{"compound": "Ba2CdTe3", "space_group": "Pnma", "method": "HSE", "theoretical maximum bandgap in the neighbourhood of the Fermi energy [eV]": 2.198, "theoretical electronic gap between occupied and empty levels [eV]": 2.198}
{"compound": "CdZn5S4Te2", "space_group": "P3m1", "system": "Bi-for-Te substitution (Bi_Te) (site 1 of 2), 1 of 8 replaced", "method": "r²SCAN", "energy of substitution [eV]": 1.8}
{"compound": "PtNi2Sn4", "space_group": "R-3m", "system": "neutral antisite Pt on the Sn sublattice (Pt_Sn) (10-fold site), supercell of 28 atoms", "method": "HSE", "near-Fermi-level density of states (DOS, window half-width ≈ 0.4 eV) [states/eV per atom]": 0.321}
{"compound": "UBi2", "space_group": "P4/nmm", "method": "EV93", "remark": "not the ground state", "total magnetic moment per atom [μ_B/atom]": 0.7}
{"compound": "LaSb2(100) surface", "space_group": "P4/nmm", "system": "slab thickness = 4.5 Å", "method": "GGA-PBEsol", "electron work function [eV]": 3.8}
{"compound": "InGa3Sb4", "space_group": "Pmm2", "system": "neutral Ga-on-Sb antisite (next to 4 Ga), 32-atom cell", "method": "SCAN+rVV10", "theoretical electronic gap between occupied and empty levels [eV]": 0.000}
{"compound": "RbCrSe2", "space_group": "P-3m1", "method": "M05", "theoretical maximum bandgap in the neighbourhood of the Fermi energy [eV]": 2.130, "theoretical electronic gap between occupied and empty levels [eV]": 2.130, "largest single-site spin moment (m_max) [μ_B]": 3.368}
{"compound": "W8Cr", "space_group": "I4/mmm", "system": "neutral antisite Cr on the W sublattice (Cr_W) (14-fold site), supercell of 27 atoms", "method": "r2SCAN+rVV10", "near-Fermi-level density of states (DOS, window half-width ≈ 0.4 eV) [states/eV per atom]": 0.513}
{"compound": "cubic perovskite BaNbO3", "space_group": "Pm-3m", "system": "Sb substituting for Nb, 1 in 7", "method": "r²SCAN", "a-axis lattice constant [Å]": 4.143, "⟨d_NN⟩ (dopant site, 6-fold coordination) [Å]": 2.231, "relative change in volume per atom [%]": 3.234}
{"compound": "RbLiRuF6(11-20) surface", "space_group": "P312", "system": "slab thickness = 7.9 Å", "method": "r2SCAN+rVV10", "total magnetic moment per atom [μ_B/atom]": 0.4}
{"compound": "Nb2Ru(11-20) surface", "space_group": "P-3m1", "system": "slab thickness = 6.7 Å", "method": "HSE", "theoretical E_gap [eV]": 0.0}
{"compound": "Ti4SiN2", "space_group": "Cmcm", "system": "neutral N self-interstitial (N_i), supercell of 42 atoms", "method": "HSE", "near-Fermi-level density of states (DOS, window half-width ≈ 0.4 eV) [states/eV per atom]": 0.367}
{"compound": "Ba8Pd4TeS3", "space_group": "C2/m", "method": "HSE", "density [g cm⁻³]": 5.143, "mean nearest-neighbour distance [Å]": 3.242, "a-axis lattice constant [Å]": 13.12, "lattice parameter b [Å]": 13.12, "unit-cell parameter c [Å]": 9.269, "conventional-cell β [°]": 135.0}
{"compound": "Ti2CN", "space_group": "P3m1", "system": "Mo-for-Ti substitution (Mo_Ti) (site 1 of 6), 1 of 24 replaced", "method": "r²SCAN", "a-axis lattice constant [Å]": 3.027, "unit-cell parameter c [Å]": 14.84, "⟨d_NN⟩ (dopant site, 6-fold coordination) [Å]": 2.163, "relative change in volume per atom [%]": 0.166}
{"compound": "zinc-blende AlAs", "system": "Ni-for-Al substitution (Ni_Al), 1 of 16 replaced", "method": "PBEsol+SOC", "remark": "doubtful: the moment doesn't fit the electron count, so bands are partly filled on this k-mesh", "total spin moment m_s of the cell [μ_B]": 1.882, "largest single-site spin moment (m_max) [μ_B]": 0.888, "magnitude of the largest atomic orbital magnetic moment [μ_B]": 0.097}
{"compound": "Y2CI2", "system": "Sc-for-Y substitution (Sc_Y) in a sheet, 1 of 14 replaced", "method": "GGA-PBEsol", "ionization potential [eV]": 5.0}
{"compound": "Hf2Cu2Ga", "space_group": "P4/mbm", "system": "Sn substituting for Ga, 1 in 6", "method": "r2SCAN+SOC", "near-Fermi-level density of states (DOS, window half-width ≈ 0.4 eV) [states/eV per atom]": 0.496}
{"compound": "Cu2HgGeSe2Te2", "space_group": "Fmm2", "method": "r²SCAN", "a-axis lattice constant [Å]": 8.478, "lattice parameter b [Å]": 8.516, "unit-cell parameter c [Å]": 11.49}
{"compound": "ScBiSe3", "space_group": "R3m", "system": "Ti-for-Sc substitution (Ti_Sc), Ti doping level: 25%", "method": "vdW-DF-cx", "total spin moment m_s of the cell [μ_B]": 0.999, "largest single-site spin moment (m_max) [μ_B]": 0.758}
{"compound": "Zn2Cr3O8", "space_group": "C2/m", "system": "(100) surface, 14.2 Å film", "method": "GGA-PBEsol", "surface energy [J/m²]": 0.5}
{"compound": "Ga2BN2P", "space_group": "Imm2", "method": "vdW-DF-cx", "electron band mass [m0]": 0.35}
{"compound": "MgRh2BiO6", "space_group": "R3", "system": "F-for-O substitution (F_O) (3-fold site), 1 of 24 replaced", "method": "mBEEF", "remark": "doubtful: it includes the strain energy of another functional's geometry", "energy of substitution [eV]": -0.8}
{"compound": "Sr4PSbI2", "space_group": "P2/m", "system": "Te substituting for Sb, 1 in 4", "method": "r²SCAN", "theoretical maximum bandgap in the neighbourhood of the Fermi energy [eV]": 1.454, "theoretical electronic gap between occupied and empty levels [eV]": 0.000}
{"compound": "Ca3Ir2Ga", "space_group": "R-3c", "system": "Ge-for-Ga substitution (Ge_Ga), 1 of 4 replaced", "method": "r²SCAN", "energy of substitution [eV]": -0.4}